| crystal | case | theory | remark | result |
|---|---|---|---|---|
| substrate-free Hf₀.₅Zr₀.₅O₂ film 5 cation layers thick, cut parallel to the (211) plane of the antipolar Pbca crystal | layered order with alternate Hf and Zr planes, 10.0 × 5.2 × 5.1 Å reference cell for indices, +3% biaxial lattice strain, no surface passivation | r²SCAN+rVV10 | the same calculation in HSE06 missed its lab check; it may have no barrier to the lower form; only metastable; the k-mesh can miss a band edge | ionisation energy (from the bulk band edge, face with the higher vacuum level) 6.91 eV; ionisation energy (from the bulk band edge, face with the lower vacuum level) 6.83 eV |
| free-standing (010) slab of polar orthorhombic (Pca21) HfO₂ with 6 cation layers | polar axis c, 2×1 cell, bare, doped with 2 N for O and 1 O vacancy per 53 Å² cell, dopants in the second cation layer at the face with the higher vacuum level before doping | r²SCAN+rVV10 | not checked against measurements; the k-mesh can miss a band edge | ionisation energy (face with the higher vacuum level before doping) 7.82 eV; ionisation energy (face with the lower vacuum level before doping) 8.14 eV; electron affinity (face with the higher vacuum level before doping) 3.89 eV; electron affinity (face with the lower vacuum level before doping) 4.20 eV; calculated band gap (counting any surface states) 3.9 eV |